DFT results

formula  case  functional  remark  ω<sub>harm</sub> [cm-1]  harmonic wavenumber after deuteration (H → D) [cm-1]
α-cristobalite SiO<sub>2</sub>(101) surface with 4.9 single silanol groups per nm²  band of the Hf-O stretch of OH bonded to Hf (mixed with the motion of the slab's own bonds; the highest in wavenumber of 3 such; one mode per cell) at the reacting site before the step Hf-O-H* + TiCl4 → Hf-O-TiCl3* + HCl (earlier: HfCl4 binds at O-H and loses Cl as HCl, then H2O replaces the grafted group's Cl with OH, releasing HCl (three times)), supercell cross-section 1.6 nm²  r2SCAN+rVV10  such values missed their lab check in r2SCAN+rVV10; less sure, as it couples to atoms that were held  702  679